DFT results

crystal & symmetry & case & method & remark & result & experiment \\
\hline
NiCoS2 & P-4m2 & +0.5% uniaxial strain along [100] & rVV10 & - & lattice constant c 4.887 Å; density 4.523 g cm⁻³; average nearest-neighbor distance ⟨d_NN⟩ 2.231 Å; shortest S–neighbor distance in the first coordination shell 2.231 Å; maximum first-shell S–neighbour separation r_max 2.233 Å; mean transverse strain ε_trans -0.186 % & - \\
Zn5SSe4 & R3m & -1.2% biaxial strain in the (11-20) plane & PBEsol & - & lattice constant c 47.74 Å; density 5.239 g cm⁻³; average nearest-neighbor distance ⟨d_NN⟩ 2.385 Å; shortest S–neighbor distance in the first coordination shell 2.307 Å; maximum first-shell S–neighbour separation r_max 2.373 Å; out-of-plane strain normal to (11-20) 0.953 % & - \\
TiNbVBi & I4/mmm & -0.5% biaxial strain in the (100) plane & r²SCAN & - & lattice constant c 11.91 Å; density 9.211 g cm⁻³; average nearest-neighbor distance ⟨d_NN⟩ 2.784 Å; shortest Bi–neighbor distance in the first coordination shell 2.937 Å; maximum first-shell Bi–neighbour separation r_max 2.978 Å; out-of-plane strain normal to (100) 0.398 % & - \\
Fe3N2 & I4/mmm & +0.75% uniaxial strain along [100] & r²SCAN & not the ground state; doubtful: the cells may be in different spin or electronic states, so their differences needn't come from the stated change & lattice constant c 11.63 Å; density 6.568 g cm⁻³; average nearest-neighbor distance ⟨d_NN⟩ 1.934 Å; shortest Fe–neighbor distance in the first coordination shell 1.848 Å; maximum first-shell Fe–neighbour separation r_max 2.086 Å; mean transverse strain ε_trans -0.094 % & - \\
PbZrO3 & R-3 & - & r²SCAN & doubtful: two programs disagree under PBEsol & lattice constant c 19.65 Å; average distance from the Pb site to its 6 nearest neighbors 2.976 Å & - \\
BiRb₂OF₅ & I4mm, No. 107 & - & HSE06 & doubtful: two programs disagree under PBEsol & lattice constant c 9.746 Å & - \\
Zn₃CdMg₂O₆ & P3m1, No. 156 & biaxial ε_∥ = -1.6%, (10-10) plane & r²SCAN & - & lattice constant c 14.81 Å; density 6.322 g cm⁻³; average nearest-neighbor distance ⟨d_NN⟩ 2.115 Å; shortest Zn–neighbor distance in the first coordination shell 2.100 Å; maximum first-shell Zn–neighbour separation r_max 2.191 Å; out-of-plane strain normal to (10-10) 1.378 % & - \\
N & P42/mnm & - & HSE06+D3 & - & lattice constant c 5.307 Å; density 1.106 g cm⁻³; average nearest-neighbor distance ⟨d_NN⟩ 1.102 Å & N2 (solid): density = 1.026 g/cm³ (solid) \\
Fr₂AsOClF₄ & I4mm, No. 107 & - & r²SCAN & doubtful: two programs disagree under PBEsol & lattice constant c 9.127 Å; mean nearest-neighbor distance d_NN(F) 1.807 Å; mean nearest-neighbor distance d_NN(Cl) 2.431 Å & - \\
ordered Ge₀.₅Si₀.₅C & P-6m2, No. 187 & under uniaxial strain of +0.5% in the [11-20] direction & r2SCAN+D3(BJ) & - & lattice constant c 6.991 Å; density 3.444 g cm⁻³; average nearest-neighbor distance ⟨d_NN⟩ 1.818 Å; shortest Si–neighbor distance in the first coordination shell 1.817 Å; maximum first-shell Si–neighbour separation r_max 1.821 Å; mean transverse strain ε_trans -0.050 % & - \\
Pd₅NiHf₃Mg₃ & Cmm2, No. 35 & under 8 GPa & r²SCAN & doubtful: two programs disagree under PBEsol & lattice constant c 6.325 Å; maximum first-shell Mg–neighbour separation r_max 3.273 Å & - \\
chalcopyrite zinc germanium arsenide & I-42d, No. 122 & under uniaxial strain of -3% in the [100] direction & HSE06 & - & lattice constant c 11.33 Å; density 5.304 g cm⁻³; average nearest-neighbor distance ⟨d_NN⟩ 2.441 Å; shortest Zn–neighbor distance in the first coordination shell 2.456 Å; maximum first-shell Zn–neighbour separation r_max 2.458 Å; mean transverse strain ε_trans 0.971 % & unstrained ZnGeAs2 (chalcopyrite, I-42d): a = 5.672, c = 11.153 Å (298 K), density = 5.32 g/cm³ \\
K2Ba2BiSb & P-4m2 & -2.25% biaxial strain in the (100) plane & r²SCAN & - & lattice constant c 16.25 Å; density 4.064 g cm⁻³; average nearest-neighbor distance ⟨d_NN⟩ 3.536 Å; shortest Sb–neighbor distance in the first coordination shell 3.519 Å; maximum first-shell Sb–neighbour separation r_max 3.591 Å; out-of-plane strain normal to (100) 1.925 % & - \\
Zn₂AuCaSi & I4mm, No. 107 & under uniaxial strain of -1.2% in the [100] direction & r²SCAN & - & lattice constant c 11.02 Å; density 7.096 g cm⁻³; average nearest-neighbor distance ⟨d_NN⟩ 2.599 Å; shortest Ca–neighbor distance in the first coordination shell 3.146 Å; maximum first-shell Ca–neighbour separation r_max 3.560 Å; mean transverse strain ε_trans 0.264 % & - \\
β-tin & - & under uniaxial strain of -2.4% in the [100] direction & r²SCAN & - & lattice constant c 3.207 Å; density 7.182 g cm⁻³; average nearest-neighbor distance ⟨d_NN⟩ 3.040 Å; shortest Sn–neighbor distance in the first coordination shell 3.040 Å; maximum first-shell Sn–neighbour separation r_max 3.207 Å; mean transverse strain ε_trans 1.006 % & unstrained Sn (white (β), I41/amd): density = 7.28 g/cm³ (298 K); unstrained Sn (white, tetragonal, I41/amd): a = 5.82, c = 3.17 Å \\
ordered AuSn₀.₅Ge₀.₅Te₂ & Fmm2, No. 42 & - & r²SCAN & doubtful: two programs disagree under PBEsol & lattice constant c 11.57 Å & - \\
Ru2CoAl4 & R-3m & -2% uniaxial strain along [11-20] & r²SCAN & - & lattice constant c 20.03 Å; density 6.246 g cm⁻³; average nearest-neighbor distance ⟨d_NN⟩ 2.499 Å; shortest Co–neighbor distance in the first coordination shell 2.515 Å; maximum first-shell Co–neighbour separation r_max 2.565 Å; mean transverse strain ε_trans 0.650 % & - \\
Sn₂Pb₃SeTe₄ & R-3m, No. 166 & biaxial ε_∥ = +0.8%, (11-20) plane & HSE06 & - & lattice constant c 55.76 Å; density 7.318 g cm⁻³; average nearest-neighbor distance ⟨d_NN⟩ 3.167 Å; shortest Se–neighbor distance in the first coordination shell 3.112 Å; maximum first-shell Se–neighbour separation r_max 3.145 Å; out-of-plane strain normal to (11-20) -0.513 % & - \\
CaWO3 & R-3c & - & r²SCAN & doubtful & lattice constant c 13.23 Å & - \\
InHCl & I4/mmm, No. 139 & under 6 GPa & HSE06 & doubtful: two programs disagree under PBEsol & lattice constant c 14.97 Å; average nearest-neighbor distance ⟨d_NN⟩ 2.024 Å; shortest Cl–neighbor distance in the first coordination shell 2.449 Å; relative volume variation -37.93 % & - \\
delafossite CuGaO2 & R-3m & -0.5% biaxial strain in the (10-10) plane & HSE06 & - & lattice constant c 17.05 Å; density 6.287 g cm⁻³; average nearest-neighbor distance ⟨d_NN⟩ 1.880 Å; shortest Ga–neighbor distance in the first coordination shell 1.984 Å; maximum first-shell Ga–neighbour separation r_max 1.994 Å; out-of-plane strain normal to (10-10) 0.378 % & unstrained CuGaO2 (R-3m): density = 6.034 g/cm³ (X-ray); unstrained CuGaO2 (rhombohedral, R-3m): c = 17.09 Å \\
trigonal selenium & - & biaxial ε_∥ = -3%, (10-10) plane & r2SCAN+D3(BJ) & - & lattice constant c 4.872 Å; density 4.887 g cm⁻³; average nearest-neighbor distance ⟨d_NN⟩ 2.371 Å; shortest Se–neighbor distance in the first coordination shell 2.370 Å; maximum first-shell Se–neighbour separation r_max 2.375 Å; out-of-plane strain normal to (10-10) 5.593 % & unstrained Se (gray (hexagonal), P3121): a = 4.36, c = 4.95 Å; unstrained Se (hexagonal chains, P3121): density = 4.81 g/cm³ (298 K) \\
ordered BeSe₀.₅Te₀.₅ & I-42d, No. 122 & biaxial ε_∥ = +2.25%, (100) plane & r²SCAN & - & lattice constant c 11.06 Å; density 4.585 g cm⁻³; average nearest-neighbor distance ⟨d_NN⟩ 2.323 Å; shortest Te–neighbor distance in the first coordination shell 2.450 Å; maximum first-shell Te–neighbour separation r_max 2.457 Å; out-of-plane strain normal to (100) -1.764 % & - \\
VTiSi & P4/nmm, No. 129 & under uniaxial strain of -2% in the [100] direction & r²SCAN & - & lattice constant c 6.935 Å; density 4.884 g cm⁻³; average nearest-neighbor distance ⟨d_NN⟩ 2.535 Å; shortest V–neighbor distance in the first coordination shell 2.496 Å; maximum first-shell V–neighbour separation r_max 2.543 Å; mean transverse strain ε_trans 1.081 % & - \\
Cu₂PdFe & P4mm, No. 99 & under uniaxial strain of -2% in the [100] direction & r²SCAN & - & lattice constant c 7.159 Å; density 9.570 g cm⁻³; average nearest-neighbor distance ⟨d_NN⟩ 2.547 Å; shortest Fe–neighbor distance in the first coordination shell 2.564 Å; maximum first-shell Fe–neighbour separation r_max 2.674 Å; mean transverse strain ε_trans 0.745 % & - \\
NH₄At & Imm2, No. 44 & biaxial ε_∥ = +2%, (001) plane & r²SCAN & doubtful: two programs disagree under PBEsol & lattice constant c 5.077 Å & - \\
Ni₃RuLu₂ & R-3m, No. 166 & biaxial ε_∥ = -1.2%, (10-10) plane & r²SCAN & - & lattice constant c 12.53 Å; density 11.71 g cm⁻³; average nearest-neighbor distance ⟨d_NN⟩ 2.618 Å; shortest Ru–neighbor distance in the first coordination shell 2.530 Å; maximum first-shell Ru–neighbour separation r_max 2.535 Å; out-of-plane strain normal to (10-10) 1.264 % & - \\
Sc₄HgAs₄Se & R3m, No. 160 & under uniaxial strain of -1.5% in the [11-20] direction & HSE06 & - & lattice constant c 52.73 Å; density 4.424 g cm⁻³; average nearest-neighbor distance ⟨d_NN⟩ 2.610 Å; shortest Se–neighbor distance in the first coordination shell 2.572 Å; maximum first-shell Se–neighbour separation r_max 2.748 Å; mean transverse strain ε_trans 0.602 % & - \\
ReCaF₆ & R-3, No. 148 & biaxial ε_∥ = -2%, (11-20) plane & PBEsol & - & lattice constant c 14.22 Å; density 4.072 g cm⁻³; average nearest-neighbor distance ⟨d_NN⟩ 1.987 Å; shortest Re–neighbor distance in the first coordination shell 1.952 Å; maximum first-shell Re–neighbour separation r_max 1.953 Å; out-of-plane strain normal to (11-20) -0.203 % & - \\
AuY₂LiO₂Te₂ & P-4m2, No. 115 & under uniaxial strain of +0.8% in the [100] direction & HSE06 & - & lattice constant c 9.683 Å; density 7.025 g cm⁻³; average nearest-neighbor distance ⟨d_NN⟩ 2.530 Å; shortest Li–neighbor distance in the first coordination shell 2.800 Å; maximum first-shell Li–neighbour separation r_max 2.857 Å; mean transverse strain ε_trans -0.222 % & - \\
scheelite-type strontium tungstate & - & under uniaxial strain of -0.75% in the [110] direction & r²SCAN & - & lattice constant c 11.96 Å; density 6.349 g cm⁻³; average nearest-neighbor distance ⟨d_NN⟩ 1.917 Å; shortest W–neighbor distance in the first coordination shell 1.784 Å; maximum first-shell W–neighbour separation r_max 1.786 Å; mean transverse strain ε_trans 0.227 % & unstrained SrWO4 (scheelite, I41/a): density = 6.354 g/cm³; unstrained SrWO4 (tetragonal, I41/a): a = 5.411, c = 11.924 Å \\
ordered Mg₀.₅Zn₀.₅Se & R-3m, No. 166 & biaxial ε_∥ = -2.4%, (10-10) plane & r²SCAN & - & lattice constant c 18.23 Å; density 5.389 g cm⁻³; average nearest-neighbor distance ⟨d_NN⟩ 2.622 Å; shortest Zn–neighbor distance in the first coordination shell 2.598 Å; maximum first-shell Zn–neighbour separation r_max 2.753 Å; out-of-plane strain normal to (10-10) 2.021 % & - \\